First-principles data

ZrW$_4$O$_{12}$ (#139), Mo incorporated on the W sublattice, 1 out of 8 by r2SCAN → density of states within about 0.4 eV of the Fermi level 0.276 states/eV per atom
CaLa$_3$Pt$_8$ (#8), K incorporated on the La sublattice (next to 1 Ca, 3 La and 12 Pt), 1 out of 9 by vdW-DF-C09 → density of states within about 0.4 eV of the Fermi level 0.559 states/eV per atom
Rh$_3$Zn (#194) by HSE06 → density of states within about 0.4 eV of the Fermi level 0.595 states/eV per atom
Pd6AgAl2 (Fmmm) by SCAN+rVV10 → density of states within about 0.4 eV of the Fermi level 0.348 states/eV per atom
ZrMoN2 (Pnma), O substituting for N (next to 3 Mo and 3 Zr), 1 in 16 by PBEsol → density of states within about 0.4 eV of the Fermi level 0.297 states/eV per atom
Ba$_2$Cu$_4$AsSb$_3$ (#21), Cd incorporated on the Sb sublattice (4-fold site), 1 out of 9 by OFR2 → density of states within about 0.4 eV of the Fermi level 0.348 states/eV per atom
Ba$_4$ZnIn$_2$ (#139), Mg incorporated on the Zn sublattice, 1 out of 4 by HSE06 → density of states within about 0.4 eV of the Fermi level 0.807 states/eV per atom
BaMg$_2$AgIn (#107), neutral vacancy on the Mg sublattice, 45-atom supercell by HSE06 → density of states within about 0.4 eV of the Fermi level 0.605 states/eV per atom
CoRh2Pd12 (C2/m) by HSE06 (remark: doubtful: the cells may be in different spin or electronic states, so their differences needn't come from the stated change) → density of states within about 0.4 eV of the Fermi level 0.570 states/eV per atom
Hf$_4$GaAlN$_2$ (#187), neutral Ga on the Al site, 32-atom supercell by vdW-DF2 → density of states within about 0.4 eV of the Fermi level 0.327 states/eV per atom
TiCu$_3$Al$_2$ (#194), In incorporated on the Al sublattice, 1 out of 12 by HSEsol → density of states within about 0.4 eV of the Fermi level 0.367 states/eV per atom
Zr3Ta2C5 (C2/m) by HSEsol+SOC → density of states within about 0.4 eV of the Fermi level 0.211 states/eV per atom